Calculated properties

Within HSE06+D3(BJ), a 2D form of Hf2S8SnTi (C2/m) (2-layer) is found to have an ionization energy of 7.0 eV. Within PBEsol, AuY3Zn2 (P-3m1) is found to have an elastic constant C33 of 126.2 GPa, an elastic constant C44 of 29.70 GPa, a Poisson's ratio (Hill average) of 0.313, a longitudinal speed of sound in a polycrystal of 4.010 km/s, a transverse speed of sound in a polycrystal of 2.093 km/s and an elastic Debye temperature of 248.7 K. Within SCAN+rVV10, a neutral Si vacancy (site 2 of 3) in GeSi5C5Sn (P2) (24-atom cell, from the pure elements) (remark: doubtful: it includes the strain energy of another functional's geometry) is found to have a formation energy of 2.5 eV. Within SCAN+rVV10, Mo6V(0001) surface (R-3m) (t_film = 6.3 Å) is found to have a work function of 4.0 eV. Cu5Mg(100) surface (C2/m) (t_film = 3.9 Å) was studied in HSE06, where its work function equals 4.3 eV. Within PBEsol, Mg3Y3Ir2Au (P-62m) is found to have a volume of 21 Å³/atom. Within MACE-MPA-0 (machine-learned potential), AgAl3(100) surface (Pmmn) (t_film = 5.8 Å) is found to have a surface energy of 0.8 J/m2. Substitutional B on the Ge site in GeSe3Tl2 (P-1) (site fraction 1/6) was studied in HSE06, where its theoretical widest gap near the Fermi level equals 1.613 eV and its theoretical gap between filled and empty levels equals 0.000 eV. As measured, undoped GeSe3Tl2 (triclinic, P-1) has a band gap of 1.7 eV.